DFT results

Ca2Ir2Ga in Immm; r²SCAN+rVV10; formation energy per atom -0.6 eV/atom
Ac3P2S in Immm; r²SCAN; V/N 30 A^3/atom
ZrIrGe in Pnma, no. 62; r²SCAN; V/N 17 A^3/atom
(100) Cu2GaTe3 surface in Imm2, no. 44; r²SCAN; E_vac − EF 5.2 eV
(001) ZnMnSnO4 surface in P4_122, no. 91; r²SCAN+U; surface energy 1.1 J/m²
K2TeSe3 in P21/c, (100) surface; r²SCAN (remark: on (100), next to Se); activation barrier Ea for CH4(ads) dissociation calculated with the r2SCAN functional 2.70 eV; activation barrier Ea for dissociative adsorption of CH4(g) calculated with the r2SCAN functional 2.613 eV; r2SCAN dissociative adsorption energy of CH4 (adjacent fragments) 1.16 eV; transition-state (TS) energy for CH4 splitting at the r2SCAN level 2.61 eV
(010) HgZn2Se3 surface in Cc, no. 9; the study of adsorption in HSE06+D4 (starting from r²SCAN+rVV10's structures); ΔE_ads of O (HSE06-D4) 2.49 eV; ΔE_ads of S (HSE06-D4) 0.72 eV; HSE06+D4 adsorption energy difference (O minus S) 1.772 eV
orthorhombic CaZrO3 in Pnma; a search for surface states (r²SCAN) (remark: may differ on a face or cut of like energy); calculated intrusion of empty surface bands into the bulk gap 0.36 eV; calculated extent of occupied surface states into the band gap 0.64 eV; calculated total extent of surface states into the band gap 1.01 eV
K3Ho(PO4)2 in P21/m; HSE (remark: 4f levels left out); calculated smallest direct gap 7.11 eV
(21-30) Ge3N4 surface in P31c, no. 159; r²SCAN+rVV10 (remark: may be polar); surface energy 2.4 J/m²
Ag16In8Al8Se31S in P1, no. 1; HSEsol; net spin moment 0.0 μB per atom
MgZrN2 in P3m1, no. 156; HSE; calculated smallest direct gap 4.15 eV; calculated band gap in the presence of spin-orbit coupling 3.29 eV
MgCr2Se4 in Fd-3m; r²SCAN+rVV10; net spin moment 0.9 μB per atom
Cs2AgHg2Br8 in C2/m, no. 12; r²SCAN+rVV10; largest site-resolved magnetic moment 0.25 μB; net magnetization 0.00 T; energy gain of the FM state over the most stable alternative spin configuration -47 meV per magnetic atom
Ti3Mn in Fm-3m, no. 225; r²SCAN; bulk modulus B0 90 GPa
ordered Hg0.25Cd0.75Te in P-4m2, no. 115; r²SCAN+rVV10; formation energy per atom -0.4 eV/atom
monoclinic AlNbO4 in C2/m; a fit to the RPA's screening (on r²SCAN's bands); reciprocal screening length 1.39 Å⁻¹
CaMgTi2O6 in R3, no. 146; r²SCAN+U; V/N 11 A^3/atom
Ba7PdTa16O48 in P31m, no. 157; B3LYP; mass density 6.81 g/cm^3; energy relative to competing phases 34 meV per atom
Sr2Ti6O13 in C2/m, no. 12, V_{O}^0 defect, O-rich conditions; r²SCAN; formation energy 5.8 eV
Sc2AsSe in P6_3/mmc, no. 194; r²SCAN+rVV10; mass density 4.96 g/cm^3; energy relative to competing phases -11 meV per atom; cohesive energy per atom 5.34 eV/atom; N(EF) 0.52 per eV per atom
Mo2NiP in P2_1/m, no. 11; r²SCAN; mass density 8.71 g/cm^3; energy relative to competing phases 165 meV per atom; cohesive energy per atom 5.09 eV/atom; N(EF) 0.67 per eV per atom
(001) Cs2Zn3SnP4 surface in Ibam, no. 72, against: CdTe; HSE06, as a correction to r²SCAN+rVV10; HSE06 ionization potential 1.88 eV; electron affinity χ calculated with HSE06 0.93 eV
Ga8BiAs7 in F-43m, no. 216; r²SCAN; mass density 5.63 g/cm^3; energy relative to competing phases 37 meV per atom; cohesive energy per atom 3.18 eV/atom